Computed values

[LAK on r2SCAN geometries] amorphous InGaZnO4 (a-InGaZnO4), O atom (bonded to 1 Ga and 3 Zn; 3.76 Å from the defect) at an O vacancy (charge 0; the missing O was bonded to 1 In, 1 Ga and 2 Zn; nearest metals Ga at 1.5 Å, Zn at 1.7 Å, In at 2.3 Å, Zn at 2.6 Å and Zn at 3.3 Å) (remark: such values missed their lab check; a learned potential made the glass): ¹⁷O C_Q = 2.10 MHz
[transition-state theory on ωB97M-V//r2SCAN+rVV10] amorphous SiO2 surface bearing 4.1 OH groups per nm², bis(2,4-dimethylpentadienyl)ruthenium adsorbed on a full inhibitor layer of acetic acid (bound by AcOH + OH* → C2H3O2* + H2O; 3.4 per nm²), 1.45 nm² periodic slab, gas held at 10 Pa (remark: not checked against measurements; one patch of a glass that a learned potential made; the slab has a lower form; with estimated vibrations): log10 θ_eq of the intact molecule at 250 °C, neglecting reactions = -7.5